First-principles data

Compound & Symmetry & Case & Theory & Remark & Cell spin magnetic moment [Bohr magnetons] & Largest local magnetic moment (spin contribution) [Bohr magnetons] \\
\hline
beta-Li3N & P63/mmc & neutral H interstitial, 24-atom cell & PBE+D3(BJ) & doubtful: the moment doesn't fit the electron count, so bands are partly filled on this k-mesh & 0.577 & 0.117 \\
SnMgO$_2$ & Pm & aluminum substituting for magnesium (site 2 of 3), 1 out of 6 & r2SCAN+D3(BJ) & doubtful & 0.500 & 0.037 \\
IrRb$_2$F$_6$ & P$\bar{3}$m1 & neutral iridium interstitial, supercell size: 27 atoms & r2SCAN & - & 4 & 0.811 \\
cubic SrTiO3 & Pm-3m & neutral Sr vacancy, 35-atom cell & vdW-DF-cx & doubtful: the moment doesn't fit the electron count, so bands are partly filled on this k-mesh & 1.786 & 0.108 \\
Al4P3As & R3m & Se substituting for As, 1 in 4 & PBE+D3 & doubtful & 0.333 & 0.043 \\
InScYN$_3$ & I4mm & titanium substituting for scandium, 1 out of 5 & PBEsol & doubtful & 0.146 & 0.053 \\
magnesium sulfide & P6$_3$mc & indium substituting for magnesium (site 1 of 2), 1 out of 16 & LDA & doubtful: the moment doesn't fit the electron count, so bands are partly filled on this k-mesh & 0.557 & 0.143 \\
HfSnSSe3 & P3m1 & As substituting for S, 1 in 4 & LDA & doubtful: the moment doesn't fit the electron count, so bands are partly filled on this k-mesh & 0.864 & 0.096 \\